We ran r2SCAN+D4 on K3ClBr2 (space group P-3m1) (remark: without LO-TO splitting) and found that its highest-frequency Γ mode without LO–TO splitting is 171 cm-1.